SrZnF<sub>4</sub> (001)/ZnO (11-20) junction
functional: r2SCAN+rVV10
work of separation: 1.53 J m⁻²
minimum interfacial distance: 1.97 Å
interface dipole: 0.400 eV